Compound & Symmetry & Theory & Remark & ΔE$_f$ [eV per atom] \\
\hline
cubic Rb$_3$Bi & - & SevenNet-0 (machine-learned potential) & - & -0.29 \\
Cr8Ru5 & R-3m & mBEEF & doubtful: it includes the strain energy of another functional's geometry & 0.29 \\